Calculated properties

DFT-r2SCAN predicts that a Si dangling bond backed by C_2O in the interface region of SiO2 on the 3C-SiC(001) substrate (0.8 Å into the 3C-SiC from interface 1, total charge 0, reaction: Si• + H2 → Si-H + H) (remark: one path at one site in one model; the products have a lower arrangement; the same calculation in HSE06 missed its lab check) has a final-state energy on the reaction path, measured from the unreacted neutral dangling bond and isolated H2 of 1.46 eV.